cubic spinel zinc orthogermanate; GW (G0W0@HSE06); theoretical band gap 4.19 eV [experiment: Zn2GeO4 (R-3): band gap 4.68 eV]
Cu3N (cuprous nitride) (Pm-3m, no. 221); DFT (LDA); theoretical gap between filled and empty levels 0.000 eV; theoretical widest gap near the Fermi level 0.221 eV [experiment: band gap 1.75 eV]
potassium chloride (KCl2) (C2/m, no. 12), (0 1 0) slab, 8.6 Å thick film; TPSS; ionization potential 6.00 eV
weberite-type Na2NiGaF7, Na-site Zn (Zn_Na) (site 1 of 2), 1/8 substitution; PBEsol+DMFT (remark: not the ground state); largest lasting moment of a d shell in the paramagnet 1.946 μB; largest instantaneous moment of a d shell 1.960 μB
hafnium molybdenum silicide (Hf2MoSi2) (P4/mbm, no. 127); DFT (LDA); energy of formation -0.83 eV per atom
molybdenum iridium oxide (MoIr3O8) (R-3, no. 148), O-site Cl (Cl_O) (next to 3 Ir), 1/16 substitution; v2-sregTM; density of states within about 0.4 eV of the Fermi level 0.357 states/eV per atom
scandium zirconium oxide (Sc3ZrO) (Cm, no. 8), neutral Sc vacancy (V_Sc) (site 2 of 4), 30-atom supercell; r2SCAN+SOC; density of states within about 0.4 eV of the Fermi level 0.987 states/eV per atom
Ti6RhNi5 (C2/m), (100) surface, 6.4 Å film; DFT-r2SCAN (remark: doubtful: it includes the strain energy of another functional's geometry); surface energy 2.06 J/m²